Computed values

formula & symmetry & case & method & remark & result \\
\hline
Ni(CH3C(O)CHC(CH2)O)(acac) adsorbed on Ni/Si-terminated NiSi(010) (axes b < a < c) & - & acac: acetylacetonate & optB88-vdW//rev-vdW-DF2 & the same calculation in rev-vdW-DF2 missed its lab check & reaction energy to form it from solid nickel and gaseous CH4, H2O and H2 6.96 eV \\
the reaction Co(iPr-dad)2* → Co(CH3CH(CH3)NCHCNCH(CH3)CH3)(iPr-dad)* + H* on Co/Si-terminated CoSi(100) precovered with 20.5 Co per nm² & - & 1.56 nm² cell, iPr-dad: 1,4-diisopropyl-1,4-diazabutadiene & RPBE//rev-vdW-DF2 & may include the slab's own magnetism; the surface itself rearranges; DFT didn't follow the whole path & reaction barrier measured from the adsorbed reactant 0.80 eV \\
H3PO4(aq) + AlCl2(AsH2)(H2O)(aq) → P(O)(OH)2(OAlCl2(H2O))(aq) + AsH3(aq) & - & undissociated molecules at 1 mol/L in pure water, no explicit solvent & PBE0-D3(BJ)/SMD//B3LYP-D4 & checked against only a few measurements & G(products) − G(reactants) at 25 °C -101.7 kJ mol⁻¹ \\
gas-phase dissociative electron attachment e⁻ + MgCp(CF3) → Mg(CF3)⁻ + Cp & - & - & r2SCAN-D4//ωB97X-D3(BJ) & not checked against measurements & minimum energy thermochemically required for the reaction at 0 K 2.07 eV \\
a shorted capacitor of polar (Pca21) ZrO2 (001) between Ti-ended TiN(111) electrodes & - & 8 cation planes thick, rock-salt TiN strained to fit the film, abrupt single-domain model, polarization counted from cubic fluorite, with 1/2 F added for each outermost cation at its top interface, at the top electrode & TASK on r2SCAN+rVV10 geometries & the same calculation in r2SCAN+rVV10 missed its lab check; a band edge is near the Fermi level in r2SCAN+rVV10, so carriers may spill into the film; electrons in the film probably pin an interface's barrier; includes any change in the interface's bonding & change in electron barrier height on polarisation reversal (pointing away from the electrode minus towards it) -0.12 eV \\
reaction Cu(P(CH3)3)(acac)* → Cu(CH3C(O)CHC(CH2)O)(P(CH3)3)* + H* on Al-terminated θ-CuAl2(001) precovered with 16.4 H per nm² & - & 1.83 nm² cell, acac: acetylacetonate & r2SCAN+rVV10//rev-vdW-DF2 & the same calculation in rev-vdW-DF2 missed its lab check on clean surfaces' barriers; the surface itself rearranges; the layer rearranges into a higher form than its reference, and a lower one may exist; may include a further rebuilding of the surface; a lower path, on which other bonds change too, may exist; the clean surface was searched harder than the layer & transition-state energy relative to that on the clean surface, both referenced to the gas phase 1.41 eV \\
4H-SiC & P6_3mc & complex formed by a Sc atom occupying a Si lattice site and a Sc atom occupying a Si lattice site, 4H polytype, charge -1, spin 1/2, on the quasi-cubic site of Si and the quasi-cubic site of Si, about C1 symmetry, nucleus: Sc with 4 C at 2.09 to 2.13 Å, part of the defect, 2.12 Å from the atom with the most spin & r2SCAN on HSE06 geometries & transition-metal guests' couplings missed their lab check & isotropic component of the ⁴⁵Sc hyperfine interaction 20.2 MHz; b(⁴⁵Sc) (where A∥ = a + 2b) 13.8 MHz \\
clean (111) surface of rhodium & - & band of the rock of CH3 bonded to Al (mixed with the Al-C stretch of CH3 bonded to Al; 2 modes per cell) at the reacting site before the step Cl* + AlMe2* → AlMe2Cl (earlier: AlMe2Cl monomer dissociates at its bond to Cl), 1.0 nm² cell & r2SCAN+rVV10 & such values missed their lab check in r2SCAN+rVV10 & mean harmonic wavenumber weighted by IR intensity 647 1/cm; harmonic wavenumber with deuterium substituted for hydrogen 507 1/cm \\
bare Ge(100), with buckled dimers (p(2×2)) & - & N atom (in C6H18N3Sn; bonded to 2 C and Sn, and to Ge of the surface; one of 2 alike) of reacted Sn(NMe2)4 (split into C6H18N3Sn (on Ge) and C2H6N (on Ge)), coverage 0.78 per nm² & HSE06 ΔSCF on r2SCAN+rVV10 geometries & not checked against measurements; other products may be lower & N 1s BE shift vs. N bonded to 2 C and Sn in Sn(NMe2)4(g) 0.19 eV \\
Si-Ge bond breaking by F⁻(aq) in SiGe modeled as a Si(GeH3)(OH)2-GeH3 cluster & - & 6 further explicit waters, etchant at 1 mol/L, associative path & ωB97M-V/SMD//B3LYP-D4 & this method missed its lab check; ωB97M-V's barriers for Ge and SiGe are far above those from measured etch rates & effective activation Gibbs energy at 25 °C (maximum rise above the lowest preceding minimum, reactants included) 28.7 kJ mol⁻¹; log10 of the Eyring rate constant per bond (s⁻¹) at 25 °C and 1 M etchant 7.8; common logarithm of the per-bond second-order rate constant k2 in L mol⁻¹ s⁻¹ (Eyring theory, 25 °C, infinite dilution) 7.8 \\
dissociation of adsorbed HCOOH to adsorbed HCO and OH on the Mo(110) surface with C6H6 preadsorbed at a coverage of 1.7 nm⁻² & - & 1.75 nm² cell & r2SCAN+rVV10//rev-vdW-DF2 & the same calculation in rev-vdW-DF2 missed its lab check on clean surfaces' barriers; any barrier to entering the layer is left out & transition-state energy relative to the gas-phase reactant -1.75 eV \\
CoSi2(111) with an Si-Co-Si surface trilayer, originally bare, with an adsorbed S density of 0.9 atoms nm⁻² & - & 1.10 nm² cell & r2SCAN+rVV10 & - & number of broken back bonds per cell 0 \\
C-doped InAlP2 (P-4m2, 1.4×10²¹ cm⁻³, 12.5% of Al sites substituted) & - & ordered alloy, periodic array of neutral dopants, at the undoped r2SCAN lattice, site symmetry m, no spin-orbit coupling & TASK on r2SCAN geometries & not checked against measurements; another form is close in energy, and other methods may prefer it; the valence band edge is ill-defined & computed mean energy of the third-lowest minority-spin impurity band in the gap (above the valence band edge) 2.42 eV; computed bottom of the third-lowest minority-spin impurity band in the gap (above the valence band edge) 2.19 eV; computed top of the third-lowest minority-spin impurity band in the gap (above the valence band edge) 2.62 eV; filling of the third-lowest minority-spin impurity band in the gap 0.0 %; share on C of the third-lowest minority-spin impurity band in the gap 15 %; share on C's neighbors of the third-lowest minority-spin impurity band in the gap 29 % \\
bond-breaking step HCOOH* → COOH* + hydrogen adatom on ruthenium (10-15) with a preadsorbed CO density of 8.9 nm⁻² & - & 1.35 nm² cell & harmonic transition-state theory on RPBE//rev-vdW-DF2 & the layer rearranges into a higher form than its reference, and a lower one may exist; the barrier may be too high, as the path starts above the reactants' lowest state; the search may have missed a lower arrangement of the layer; the reactant is unbound in this method, so this means little & decadic logarithm of the forward rate coefficient in s⁻¹ at 200 °C 7.5; decadic logarithm of the forward rate coefficient in s⁻¹ at 300 °C 8.4; decadic logarithm of the forward rate coefficient in s⁻¹ at 400 °C 9.1 \\
ordered Hf0.5Zr0.5O2 & Pc & complex formed by a W atom occupying a Hf lattice site and a H interstitial defect, polar orthorhombic phase, Hf and Zr in alternate (001) planes, charge +1, spin 1, about C1 symmetry, nucleus: Zr with 7 O at 2.03 to 2.27 Å, 3.37 Å from the atom with the most spin & DD-PBE0 on HSE06 geometries & not checked against measurements & ⁹¹Zr nuclear quadrupole coupling constant (NQCC) 21.7 MHz \\
•Si≡O3 defect near the interface of SiO2 on Si-strained Si0.5Ge0.5(001) & - & 3.6 Å into the amorphous SiO2 from interface 2, total charge 0, reaction: Si-H + NH3 → Si-NH2 + H2 & HISS + transition-state theory with a kT/h prefactor & one path at one site in one model; an end point may not be fully relaxed; the reactants have a lower arrangement; not checked against measurements & lg(kf/s⁻¹), ZPE-corrected, at 125 °C -4.7; lg(kf/s⁻¹), ZPE-corrected, at 400 °C 2.7 \\
cubic GaP & F-43m & in shear on (111) along [11-2], other stresses relaxed & r2SCAN & - & deformation energy (21% strain in shear) 107.8 meV per atom; deformation energy (24.5% strain in shear) 140.9 meV per atom; deformation energy (28% strain in shear) 176.3 meV per atom; deformation energy (31.5% strain in shear) 213.2 meV per atom; deformation energy (35% strain in shear) 251.1 meV per atom; deformation energy (38.5% strain in shear) 289.6 meV per atom \\
single interstitial Ir atom in a-Ta2O5 & - & charge +2, Fermi level at mid-gap, mean over cells' lowest sites & HSE06 on r2SCAN geometries & not checked against measurements; a learned potential made the glass & incorporation energy relative to an isolated Ir atom -4.68 eV \\
zircon (ZrSiO4) & - & Co interstitial defect & HSE06 & - & Co–O nearest-neighbour bond length for charge +3 1.86 Å; Co–O nearest-neighbour bond length for charge +2 1.95 Å; Co–O nearest-neighbour bond length for charge +1 1.97 Å; Co–O nearest-neighbour bond length for charge 0 1.91 Å; Co–O nearest-neighbour bond length for charge -1 1.88 Å; Co–O nearest-neighbour bond length for charge -2 1.99 Å \\
amorphous 1:3:6 indium-gallium-zinc oxide & - & H atom (neighbours Zn at 1.69 Å (which has 4 O), Ga at 1.74 Å (4 O); nearest O at 2.45 and 2.46 Å) at interstitial H (charge -1; as H on metal; nearest metals Zn at 1.7 Å, Ga at 1.7 Å, Zn at 2.5 Å, Zn at 2.9 Å and Zn at 3.1 Å) & HSE06 on r2SCAN geometries & such values missed their lab check, which had only other elements; a learned potential made the glass; usually not the lowest form at this charge; the sign means little, as η is near 1 & electric quadrupole coupling constant C_Q of the ²H nucleus -0.044 MHz; η (EFG) 0.94 \\
InAs(110) surface, no adsorbates or surface termination groups & - & reaction AlMe3 → AlMe2* + Me* (dissociative adsorption), 1.57 nm² cell & r2SCAN+rVV10 & - & Bader charge on the reacting In atom in the transition state 0.92 e; Bader charge on the reacting As atom in the transition state -1.26 e; Bader charge on the reacting Al atom in the transition state 2.29 e; Bader charge on the reacting C atom in the transition state -0.45 e \\
wurtzite-structure ZnS with 16.7% of its cation sites occupied by Cd & - & stress-free, one quasi-random Zn40Cd8S48 cell & LDA & not checked against measurements & clamped static relative permittivity perpendicular to the c axis 8.69; static dielectric constant along c at fixed strain 9.21; in-plane optical dielectric constant (perpendicular to c) 6.14; high-frequency dielectric constant parallel to the c axis 6.27 \\
pristine monoclinic ZrO2(-111) & - & C atom (bonded to 3 H and N; C-N 1.45 Å) of intact adsorbed Ti(NMe2)4, coverage 0.75 per nm² & r2SCAN ΔSCF on r2SCAN+rVV10 geometries & its lab check passed, but had no case like this & C 1s BE (vs. E_vac of the adsorbate-free surface, one-point calibration to experiment) 290.65 eV \\
In2O3 with an amorphous structure & - & In atom (bonded to 6 O; 2.30 Å from the defect) at an O vacancy (charge 0; the missing O was bonded to 4 In; nearest metals In at 1.7 Å, In at 2.0 Å, In at 2.3 Å, In at 2.7 Å and In at 3.4 Å) & HSE06 on r2SCAN geometries & such values missed their lab check, which had only other elements; a learned potential made the glass; the sign means little, as η is near 1 & C_Q(¹¹⁵In) 205 MHz \\